HSE predicts that a Ge dangling bond back-bonded to three Ge atoms near the GeO2/Ge(001) interface (1.5 Å into the Ge from interface 2, total charge 0, reaction: Ge• + H2O → Ge-OH + H) (remark: one path at one site in one model; the end is hardly a minimum; not checked against measurements) has an energy of the final state relative to the neutral dangling bond alone and H2O in the gas of 1.73 eV.